Simulation summary

With PBE, we obtain for HfNb3C4 in P-43m a mean density of states in a window of roughly ±0.2 eV centred on EF of 0.413 states/eV per atom.

With PBEsol, we obtain for fluorite-type PtSn2 a mean density of states in a window of roughly ±0.2 eV centred on EF of 0.347 states/eV per atom and a mean Fermi speed of 8.809 10⁵ m/s.

Calculations on millerite (nickel(II) sulfide) with optB86b-vdW yield a mean density of states in a window of roughly ±0.2 eV centred on EF of 0.507 states/eV per atom.

With WC, we obtain for LuPb2 in I4/mmm a mean density of states in a window of roughly ±0.2 eV centred on EF of 0.881 states/eV per atom.